First-principles data

monoclinic ZrO2, Ca_Zr center, charge -1, spin 1/2, about C1 symmetry, nucleus: Zr with 7 O at 2.05 to 2.24 Å, 2.22 Å from the atom with the most spin by HSE (remark: this charge is never the stable one; the isotropic part is numerically unsure by about 3 MHz; the isotropic part lacks core polarization) → isotropic ⁹¹Zr HFCC 9.85 MHz